[r2SCAN+rVV10] SnN2O6 (P21): theoretical density = 3.65 g cm⁻³, energy relative to the most stable decomposition products = 47 meV atom⁻¹, cohesive energy E_c = 4.11 eV atom⁻¹
[DFT-r2SCAN] tetragonal Os2NiO6 (P42/mnm): largest site-resolved magnetic moment = 1.47 Bohr magnetons, μ_0M_s = 0.00 T, energy by which FM order is favored over the best competing order = -14 meV per magnetic atom